First-principles data

revPBE gives Bi2AgLiI8 (C2/m) (remark: doubtful: it includes the strain energy of another functional's geometry) an energy of mixing from AgBiI4 and LiBiI4 in the Imma structure of 0.806 meV/atom.